First-principles data

Cu3Au-type PtCu$_{3}$, $\mathrm{Li_{Cu}}$, 1 out of 24 by r2SCAN+rVV10 => substitutional energy -0.44 eV
cubic Co3 V1 (Pm$\bar{3}$m), $\mathrm{Ir_{Co}}$, 1 out of 24 by DFT (r2SCAN) => substitutional energy -0.63 eV
RuNiCu8Al2 (P3m1), Au substituting for Ni, 1 in 4 by hybrid DFT (HSE06) => substitutional energy 0.30 eV
cubic Co1 Ga3 Sc1 (Pm$\bar{3}$m), $\mathrm{Si_{Ga}}$ (14-fold site), 1 out of 18 by DFT (r2SCAN) => substitutional energy 0.15 eV